Computed values

With DFT-r2SCAN, we obtain for an O vacancy near the interface of amorphous Al2O3 on amorphous InGa3Zn2O8 (0.4 Å into the amorphous Al2O3 from interface 2, total charge +2, reaction: H in the O vacancy + H on a nearby anion → the vacancy + H2) (remark: one path at one site in one model; the H2 is bound to the site; an end point may not be fully relaxed; a doubtful saddle; no saddle lies above both ends; more than one step, with one saddle converged; the path dips below its start; the reactants have a lower arrangement; only H's modes are counted; not checked against measurements) a ΔZPE of the forward barrier for H of -0.058 eV, a ΔZPE of the forward barrier for D of -0.041 eV, a zero-point shift of the backward barrier, protium of 0.000 eV, a ZPE correction to the reverse activation energy (D) of 0.000 eV, a zero-point energy correction to the reaction energy, with hydrogen of -0.058 eV and a ZPE correction to the reaction energy (D) of -0.041 eV. Calculations on a regular Si-O bond near the interface of HfO2/SiO2 on Si0.75Ge0.25(001) strained to Si (0.5 Å into the amorphous SiO2 from interface 1, the upper (001) face of Si0.75Ge0.25 against SiO2, total charge 0, reaction: Si-O + H2O → Si-OH + H-O) with DFT-r2SCAN (remark: one path at one site in one model; the end differs between HSE06 and r2SCAN; only H's modes are counted; not checked against measurements) yield a ΔZPE of the forward barrier for H of -0.135 eV, a ΔZPE of the forward barrier for D of -0.095 eV, a zero-point shift of the backward barrier, protium of -0.132 eV, a ZPE correction to the reverse activation energy (D) of -0.093 eV, a zero-point energy correction to the reaction energy, with hydrogen of -0.003 eV and a ZPE correction to the reaction energy (D) of -0.002 eV. Calculations on a Si dangling bond with two C back-bonds and one N back-bond near the nitridated SiO2/4H-SiC(11-20) interface (0.6 Å into the 4H-SiC from interface 2, total charge -1, reaction: Si-H + H in a bond of the channel → bare Si + H2) with DFT-r2SCAN (remark: one path at one site in one model; the bonds that change differ from those named; only H's modes are counted, with one too many at the saddle; the same calculation in HSE06 missed its lab check) yield a ΔZPE of the forward barrier for H of -0.065 eV, a ΔZPE of the forward barrier for D of -0.046 eV, a zero-point shift of the backward barrier, protium of -0.017 eV, a ZPE correction to the reverse activation energy (D) of -0.012 eV, a zero-point energy correction to the reaction energy, with hydrogen of -0.048 eV and a ZPE correction to the reaction energy (D) of -0.034 eV. Calculations on ordinary oxygen site in the vicinity of the interface of amorphous SiO₂ on amorphous InGaZnO₄, model #2 (0.5 Å into the amorphous InGaZnO4 from interface 1, total charge +1, reaction: O-H → H on another O, sought towards the channel's middle) with DFT-r2SCAN (remark: one path at one site in one model; may include a change elsewhere in the stack; only H's modes are counted; not checked against measurements) yield a ΔZPE of the forward barrier for H of -0.133 eV, a ΔZPE of the forward barrier for D of -0.094 eV, a zero-point shift of the backward barrier, protium of -0.144 eV, a ZPE correction to the reverse activation energy (D) of -0.102 eV, a zero-point energy correction to the reaction energy, with hydrogen of 0.010 eV and a ZPE correction to the reaction energy (D) of 0.007 eV. With DFT-r2SCAN, we obtain for regular Si-Si bonding site near the interface of Si(001) with SiO₂ (0.2 Å into the amorphous SiO2 from interface 2, total charge 0, reaction: Si-Si + H2 → Si-H + H-Si) (remark: one path at one site in one model; a route with other bond changes is lower; only H's modes are counted; not checked against measurements) a ΔZPE of the forward barrier for H of -0.001 eV, a ΔZPE of the forward barrier for D of -0.001 eV, a zero-point shift of the backward barrier, protium of -0.111 eV, a ZPE correction to the reverse activation energy (D) of -0.078 eV, a zero-point energy correction to the reaction energy, with hydrogen of 0.110 eV and a ZPE correction to the reaction energy (D) of 0.078 eV.